Simulation summary

Calculations on V_Ga near the interface of an Al2O3 layer on the As-terminated In0.5Ga0.5As(001) surface (8.3 Å into the In0.5Ga0.5As from interface 1, the upper As-terminated (001) face of In0.5Ga0.5As against Al2O3, at a site bonded to 4 As) with HSE06 (remark: one site in one model; one charge is only metastable; the defect moves or rebonds away from this site; not converged with the cell's size; a broken-symmetry spin state; this method missed its lab check) yield an ε(0/-1) − E_VBM, In0.5Ga0.5As of 0.75 eV, a thermodynamic transition level (0/-1), energy below the conduction band edge of In0.5Ga0.5As of -0.23 eV, a trap energy E_T − E_V for the 0/-1 transition, with respect to the a-Al2O3 valence band of 4.81 eV and a trap depth below the conduction band of amorphous Al2O3, 0/-1 transition of 0.63 eV.